First-principles data

ScNbMnFe [P42/mmc] was studied in DFT (PBEsol), where its density equals 7.322 g/cm³ and its mean distance to the nearest neighbour equals 2.636 Å.